r²SCAN+rVV10 predicts that the •Si≡O3 defect near the interface of SiO2 on Si-strained Si0.75Ge0.25(110) (4.3 Å into the amorphous SiO2 from interface 2, total charge 0, reaction: Si• + HCl → Si-Cl + H) (remark: one path at one site in one model; an end point may not be fully relaxed; a higher saddle may be missing; not checked against measurements) has a forward energy barrier of 0.65 eV and a backward barrier of 1.49 eV. HISS predicts that model 3 of the (Si2O)≡Si• dangling bond near the Si(001)/SiO2 interface (0.7 Å into the Si from interface 2, total charge 0, reaction: Si-H + H′2 → Si-H′ + HH′) (remark: one path at one site in one model; the same calculation in HSE06 missed its lab check) has a forward energy barrier of 1.65 eV. HISS predicts that C_2O≡Si• near the interface of SiO2 on 3C-SiC(001) (0.8 Å into the 3C-SiC from interface 1, total charge 0, reaction: Si• + H2 → Si-H + H) (remark: one path at one site in one model; may include a change elsewhere in the stack; the reactants have a lower arrangement; the same calculation in HSE06 missed its lab check) has a forward energy barrier of 0.68 eV.